Computed values

PdSe2, (11-20) film, about 8 Å thick, with Mo for the outermost Pd
functional: HISS
density of states within about 0.2 eV of the Fermi level: 0.356 states/eV per atom